r2SCAN predicts that TiPt [Pnma] has an absorption of a small sphere in water (400 to 700 nm) of 11 μm²/μm³ and an absorption of a small sphere in water (700 to 1350 nm) of 3.7 μm²/μm³.
r2SCAN gives Ca2NiCuP2 [P-6m2] an absorption of a small sphere in water (400 to 700 nm) of 19 μm²/μm³ and an absorption of a small sphere in water (700 to 1350 nm) of 10 μm²/μm³.